With G₀W₀@r2SCAN + r2SCAN+rVV10 relaxation energies, we obtain for the oxygen interstitial (O_i) in wurtzite cadmium sulphide (remark: a lower state may be missing; not converged with the cell's size; not checked against measurements) a charge-state transition level (+/0) referenced to the VBM of 0.53 eV. With r2SCAN, we obtain for a substitutional cadmium atom (Cd_Si) in diamond cubic silicon (ground-state configuration in each charge state) (remark: the spin is unsure) a charge-state transition level (0/-) referenced to the VBM of 0.32 eV, a pressure coefficient of ε(0/-1) − EV of -3 meV/GPa and a pressure dependence of the (0/-1) level depth below EC, d(EC − ET)/dP of -15 meV/GPa. When Si (Fd-3m) is measured, the defect level above the valence band is 0.5 eV (for Cd, acceptor, substitutional). With G₀W₀@r2SCAN + r2SCAN+rVV10 relaxation energies, we obtain for aluminum substituting for germanium (Al_Ge) in rhombohedral germanium monotelluride (remark: spin-orbit coupling matters here, and is left out; a charge may not be stable; not converged with the cell's size; not checked against measurements) a charge-state transition level (0/-) referenced to the VBM of 0.38 eV. With r2SCAN, we obtain for an additional ruthenium atom in an amorphous Si-rich SiN:H matrix with 13 atomic percent hydrogen (mean over the most stable site of each cell) (remark: not checked against measurements; the glass is a bond-switching model; a charge between them is left out, as it didn't stay on the guest; inside a band) a charge-state transition level (4+/2+) referenced to the VBM of -0.59 eV. Calculations on the hydrogen interstitial (H_i) in wurtzite aluminum nitride (P6_3mc) with G₀W₀@r2SCAN + r2SCAN relaxation energies (remark: the host's gap may be too narrow; not converged with the cell's size; not checked against measurements) yield a charge-state transition level (+/-) referenced to the VBM of 3.52 eV. Calculations on hydrogen substituting for selenium (H_Se) in cristobalite-like germanium diselenide (I-42d) with r2SCAN+rVV10 with HSE06 band edges (remark: this method missed its lab check) yield a charge-state transition level (+/0) referenced to the VBM of 0.74 eV, a charge-state transition level (+/0) under the CBM of 1.63 eV, a charge-state transition level (0/-) referenced to the VBM of 0.99 eV and a charge-state transition level (0/-) under the CBM of 1.38 eV. Calculations on cadmium substituting for hafnium (Cd_Hf) in monoclinic hafnia (P2_1/c) (μ_tot(q = -1) = 1 μB, μ_tot(q = -2) = 0 μB) with HISS (remark: one charge is never the lowest (negative U); this method missed its lab check) yield a charge-state transition level (-/2-) referenced to the VBM of 1.61 eV and a charge-state transition level (-/2-) under the CBM of 4.97 eV. Calculations on the oxygen interstitial (O_i) in CuAu-ordered AlGaAs2 (P-4m2) (ordered alloy) with DD-RSH-CAM (remark: a lower state may be missing; this method missed its lab check) yield a charge-state transition level (0/2-) referenced to the VBM of 1.22 eV and a charge-state transition level (0/2-) under the CBM of 0.82 eV. Calculations on Se on O's site in α-Al2O3 (R-3c) (net spin 1 μB at charge +3 and 0 μB at charge +2, in a metastable form at charge +3) with DD-r2SCAN (remark: one charge is never the lowest (negative U)) yield a charge-state transition level (3+/2+) referenced to the VBM of 2.13 eV and a charge-state transition level (3+/2+) under the CBM of 8.02 eV. Calculations on zirconium substituting for arsenic (Zr_As) in arsenic selenide (C2/m) (Wyckoff letter i, multiplicity 4, bonded to 6 Se, mean bond length 2.68 Å) with r2SCAN+rVV10 with HSE06 band edges (remark: less sure for a partly filled d or f shell; this method missed its lab check) yield a charge-state transition level (+/-) referenced to the VBM of 0.80 eV and a charge-state transition level (+/-) under the CBM of 0.26 eV. Calculations on Ti/β-antimonene (adatom on a free-standing monolayer) with dielectric-dependent range-separated hybrid r2SCAN (remark: such values missed their lab check) yield a charge-state transition level (+/0) referenced to the VBM of 0.84 eV, a charge-state transition level (+/0) under the CBM of 1.69 eV, a vacuum-referenced (+1/0) charge transition level of -4.79 eV, a charge-state transition level (0/-) referenced to the VBM of 1.80 eV, a charge-state transition level (0/-) under the CBM of 0.72 eV and a vacuum-referenced (0/-1) charge transition level of -3.82 eV. With HSE06, we obtain for phosphorus substituting for selenium (P_Se) in hexagonal cadmium selenide (remark: spin-orbit coupling matters here, and is left out; a lower state may be missing; a charge may not be stable; not checked against measurements) a charge-state transition level (+/0) referenced to the VBM of 0.32 eV, a charge-state transition level (+/0) under the CBM of 1.27 eV, a charge-state transition level (0/-) referenced to the VBM of 0.46 eV and a charge-state transition level (0/-) under the CBM of 1.12 eV. Experiment gives CdSe (P63mc) a defect level above the valence band of 120 meV (for P, acceptor).